Calculated properties

GaAs (space group No. 119), (001) biaxial strain, ε_∥ = -3% by DFT-PBEsol (remark: doubtful) => lattice constant c 5.873 Å
alpha-TiO(010), slab thickness = 8.2 Å by DFT-r2SCAN (remark: doubtful: it includes the strain energy of another functional's geometry) => surface energy 1.28 J/m2
Co₂GeSi(100) (space group No. 4), slab thickness = 13.4 Å by DFT-PBEsol => work function 4.59 eV
B1 AlN(001), slab thickness = 6.1 Å by DFT-r2SCAN => electron affinity 1.26 eV; vs expt.: AlN (wurtzite, P63mc): electron affinity = 1.9 eV (298 K)
NiCu2Li (space group P4/mmm), Ga substituting for Li, 1 in 8 by DFT (LDA) => substitution energy -1.10 eV
Sc₂AlInN₄ (space group No. 8) by r2SCAN+D3(BJ) => bulk modulus 218 GPa
Mg₂PbO₄ (space group No. 227) by DFT-r2SCAN (remark: doubtful: it includes the strain energy of another functional's geometry) => formation energy -2.18 eV/atom
PbBi, (110) film, about 12 Å thick ({100} on the underlying cubic axes), with In for the outermost Pb by DFT-PBEsol => mean distance to the nearest neighbour 3.346 Å, height between the outermost atoms 9.834 Å, distance from a replaced site to the nearest atom of the rest of the film 3.452 Å
MgAl2S4 (space group Fd-3m) by DFT-r2SCAN (remark: doubtful: it includes the strain energy of another functional's geometry) => formation energy -1.40 eV/atom
MoSe₂, neutral missing Mo atom in a sheet, -1% in-plane biaxial strain, 36-atom supercell by DFT-PBE => height between the outermost atoms 3.367 Å, mean outward shift of the defect site's first shell of neighbours -0.039 Å, largest shift of a host atom 0.039 Å
KScO₂ (space group No. 166) by DFT-PBEsol (remark: doubtful: it includes the strain energy of another functional's geometry) => formation energy -2.96 eV/atom
Sc₄Au₄Sn₃Ge (space group No. 215) by DFT-r2SCAN => formation energy -0.84 eV/atom